Calculated properties

Q: What does r2SCAN+rVV10 give for the etch step (*N)2SiF2 + HF(g) + NH3(g) → (*N)SiF3 + *NH + NH3(g) (HF breaking the Si-N back bond, with NH3 as the proton's relay; once the site has reacted with 1 HF) on β-phase Si3N4(10-10) with mixed surface termination, 4.5 NH2 plus 4.5 NH per nm² (A = 1.32 nm² per surface cell) (remark: a proton is already shared or passed in the adsorbed state)?
A: The ΔZPE of co-adsorption of both reactants, pre-reaction is 0.17 eV.

Q: What does r2SCAN+rVV10 give for the etch step (*O)2Si(OH)2 + HF(g) + NH3(g) → (*O)SiF(OH)2 + *OH + NH3(g) (HF breaking the Si-O back bond, with NH3 as the proton's relay) on α-quartz SiO2(0001) with 9.7 OH per nm², all in geminal Si(OH)2 pairs (A = 1.44 nm² per surface cell) (remark: a proton is already shared or passed in the adsorbed state)?
A: The ΔZPE of co-adsorption of both reactants, pre-reaction is 0.22 eV.